First-principles data

LuMn$_2$Ga$_2$C in P4/mmm was studied in r2SCAN meta-GGA, where its density equals 8.24 g/cm³, its energy above competing phases equals 37 meV/atom, its cohesive energy equals 4.37 eV/atom and its states at Fermi level equals 0.33 per eV per atom.